DFT results

formula	space group	functional	result
Ca$_3$Hg$_2$I$_6$	R$\bar{3}$m, rhombohedral	optB86b-vdW	net magnetic moment μ 0.00 μB/atom
KCuAu2S2	P21/m	PBEsol, of the electrons alone, at long wavelengths	n 2.644; birefringence δ 0.719
BaCdPb3	I4mm	r2SCAN	total solar absorptance of a smooth, flat surface 40 %; localised surface plasmon Q factor (−ε$_1$/ε$_2$) for 532 nm light 0.17; reflectance at 532 nm 60 %; light transmittance τ$_v$ of a layer of thickness 10 nm under daylight illumination 17 %; ΔR between polarizations at 532 nm 0 points
CaAg$_2$(CN)$_4$	P2/m, monoclinic	TASK	calculated TASK lowest direct band gap minus fundamental band gap 0.27 eV
Ac$_2$CdO$_4$	I4/mmm, tetragonal	r2SCAN	net magnetic moment μ 0.00 μB/atom
potassium tribromide	I4/mcm, tetragonal	r²SCAN+rVV10	net magnetic moment μ 0.00 μB/atom
In$_2$AlAsTe$_3$	Pmm2, orthorhombic	HSE06	net magnetic moment μ 0.00 μB/atom
K$_2$TiH$_6$	P$\bar{6}$2m, hexagonal	HSE06	calculated minimum vertical gap between the valence and conduction bands 4.34 eV
K$_2$GeBr$_2$Cl$_2$	Pbam, orthorhombic	r²SCAN+rVV10	net magnetic moment μ 0.00 μB/atom
Y$_3$CuGeO$_7$	P6$_3$, hexagonal	r2SCAN	heat of formation -2.89 eV per atom
BaTaNbO$_6$	P6$_3$, hexagonal	PBEsol, at 300 K with vibrations	PBEsol volume at 300 K including vibrational effects 15.48 Å³ per atom
Li$_2$MnAgB$_4$	P$\bar{6}$m2, hexagonal	r²SCAN+rVV10	average volume per atom 10.2 Å³ per atom